Calculations on an O atom (bonded to 1 In and 2 Ga at 1.81 to 2.16 Å) in amorphous InGaO_x (In/Ga = 1/1) (undefected host, quenched structure no. 3) with HSE06 on r2SCAN geometries (remark: such values missed their lab check; a learned potential made the glass) yield a C_Q(¹⁷O) of 4.46 MHz.
Calculations on an O atom (bonded to 2 In, 1 Ga and 1 Zn; 2.55 Å from the defect) at an O vacancy (charge +2; the missing O was bonded to 1 In, 2 Ga and 1 Zn; nearest metals Ga at 2.1 Å, In at 2.2 Å, Ga at 2.3 Å, Zn at 2.4 Å and Ga at 3.6 Å) in amorphous InGaZnO4 (cooled at 270 K/ps) with HSE06 on r2SCAN geometries (remark: such values missed their lab check; a learned potential made the glass) yield a C_Q(¹⁷O) of 1.65 MHz.
Calculations on an O atom (bonded to 1 Ga and 2 Zn; 2.47 Å from the defect) at an O vacancy holding two H (charge 0; as two H on metals; the missing O was bonded to 1 In, 1 Ga and 2 Zn; nearest metals Ga at 1.8 Å, Zn at 1.8 Å, Zn at 2.5 Å, In at 2.9 Å and Zn at 3.5 Å) in amorphous InGaZnO_x (In/Ga/Zn molar ratio 1/3/6) with HSE06 on r2SCAN geometries (remark: such values missed their lab check; a learned potential made the glass; includes a lasting rearrangement of the glass) yield a C_Q(¹⁷O) of 5.75 MHz.
With LAK on r2SCAN geometries, we obtain for an O atom (bonded to 3 In and 1 Zn at 2.02 to 2.26 Å) (the 2nd highest in coupling of 3 such) in amorphous InGaZnO_x (In/Ga/Zn molar ratio 3/1/2) (undefected host, quenched structure no. 4) (remark: such values missed their lab check; a learned potential made the glass) a C_Q(¹⁷O) of 1.09 MHz.
With DFT (r2SCAN), we obtain for an O atom (bonded to 1 Ga and 2 Zn; 3.21 Å from the defect) at interstitial H (charge -1; as H on metal; nearest metals Zn at 1.7 Å, Zn at 1.8 Å, Zn at 2.6 Å, Zn at 3.3 Å and Zn at 3.3 Å) in amorphous GaZnO_x (Ga/Zn = 1/5) (remark: such values missed their lab check; a learned potential made the glass; usually not the lowest form at this charge) a C_Q(¹⁷O) of 4.61 MHz and an EFG tensor asymmetry of 0.52.
Calculations on an O atom (bonded to 3 Ga at 1.83 to 1.99 Å) in amorphous InGaO_x (In/Ga = 1/5) (undefected host, quenched structure no. 2) with LAK on r2SCAN geometries (remark: such values missed their lab check; a learned potential made the glass) yield a C_Q(¹⁷O) of 4.12 MHz.
With r2SCAN with semicore states, we obtain for an O atom (bonded to 3 In and 1 Zn at 1.90 to 2.28 Å) in amorphous InZnO_x (In/Zn = 2/1) (undefected host, quenched structure no. 2) (remark: such values missed their lab check; a learned potential made the glass) a C_Q(¹⁷O) of -0.88 MHz.
Calculations on an O atom (bonded to 2 Ga and 1 Zn; 3.03 Å from the defect) at interstitial H (charge +1; as a hydroxyl; nearest metals Ga at 2.3 Å, Zn at 2.6 Å, Ga at 2.9 Å, In at 3.1 Å and Ga at 3.2 Å) in amorphous In-Ga-Zn oxide (In:Ga:Zn = 2:2:1) with HSE06 on r2SCAN geometries (remark: such values missed their lab check; a learned potential made the glass; includes a lasting rearrangement of the glass) yield a C_Q(¹⁷O) of 5.50 MHz.
With LAK on r2SCAN geometries, we obtain for an O atom (bonded to 3 In and 1 Ga; 2.75 Å from the defect) at an O vacancy (charge 0; the missing O was bonded to 2 In and 1 Ga; nearest metals Ga at 1.6 Å, In at 2.2 Å, In at 2.6 Å, Ga at 3.0 Å and In at 3.6 Å) in amorphous In-Ga oxide (In:Ga = 3:1) (remark: such values missed their lab check; a learned potential made the glass; the sign means little, as η is near 1) a C_Q(¹⁷O) of -2.40 MHz.
Calculations on an O atom (bonded to 2 In and 2 Zn at 1.91 to 2.28 Å) in amorphous InGaZnO_x (In/Ga/Zn molar ratio 4/2/3) (undefected host, quenched structure no. 5) with DFT (r2SCAN) (remark: such values missed their lab check; a learned potential made the glass) yield a C_Q(¹⁷O) of 2.13 MHz and an EFG tensor asymmetry of 0.56.
Calculations on an O atom (bonded to 3 In at 2.09 to 2.24 Å) in amorphous In2O3 (defect-free, quenched sample 3) with DFT (r2SCAN) (remark: such values missed their lab check; a learned potential made the glass; the sign means little, as η is near 1) yield a C_Q(¹⁷O) of -4.52 MHz and an EFG tensor asymmetry of 0.93.
With HSE06 on r2SCAN geometries, we obtain for an O atom (bonded to 1 In and 3 Zn; 1.82 Å from the defect) at an O vacancy (charge +2; the missing O was bonded to 2 In and 2 Zn; nearest metals In at 1.6 Å, Zn at 2.8 Å, In at 2.8 Å, Zn at 3.2 Å and Zn at 3.2 Å) in amorphous In-Zn oxide (In:Zn = 1:3) (remark: such values missed their lab check; a learned potential made the glass; includes a lasting rearrangement of the glass; the sign means little, as η is near 1) a C_Q(¹⁷O) of -4.38 MHz.
With HSE06 on r2SCAN geometries, we obtain for an O atom (neighbours Ga at 1.85 Å (which has 4 O), Ga at 1.86 Å (4 O), Zn at 2.22 Å (4 O), Zn at 2.24 Å (4 O); 2.52 Å from the defect) at an O vacancy holding one H (charge +1; as H on metal; the missing O was bonded to 1 Ga and 3 Zn; nearest metals Ga at 1.7 Å, Zn at 2.1 Å, Zn at 2.1 Å, Zn at 2.3 Å and Ga at 3.0 Å) in amorphous InGaZnO_x (In/Ga/Zn molar ratio 1/3/2) (remark: such values missed their lab check; a learned potential made the glass) a C_Q(¹⁷O) of 3.68 MHz and an EFG tensor asymmetry of 0.76.
With DFT (r2SCAN), we obtain for an O atom (bonded to 3 In and 1 Ga; 3.37 Å from the defect) at an O vacancy holding two H (charge +2; as one H on metal and a hydroxyl; the missing O was bonded to 4 In; nearest metals In at 2.1 Å, In at 2.2 Å, In at 2.3 Å, In at 2.3 Å and In at 3.4 Å) in amorphous InGaZnO_x (In/Ga/Zn molar ratio 10/1/1) (remark: such values missed their lab check; a learned potential made the glass) a C_Q(¹⁷O) of -2.36 MHz and an EFG tensor asymmetry of 0.26.
Calculations on an O atom (bonded to 1 In and 2 Zn; 1.58 Å from the defect) at interstitial H (charge -1; as a hydroxyl; nearest metals Zn at 2.4 Å, Zn at 2.4 Å, Zn at 2.5 Å, In at 2.7 Å and In at 3.0 Å) in amorphous In-Zn oxide (In:Zn = 1:1) with LAK on r2SCAN geometries (remark: such values missed their lab check; a learned potential made the glass; it may ionize in a larger cell; metals trap two of the electrons, and in HSE06 such forms are almost never as stable as charge +1) yield a C_Q(¹⁷O) of 3.37 MHz.
Calculations on an O atom (bonded to 2 In, 1 Ga and 1 Zn at 1.85 to 2.37 Å) in amorphous InGaZnO_x (In/Ga/Zn molar ratio 5/1/3) (undefected host, quenched structure no. 1) with LAK on r2SCAN geometries (remark: such values missed their lab check; a learned potential made the glass; the sign means little, as η is near 1) yield a C_Q(¹⁷O) of -1.05 MHz.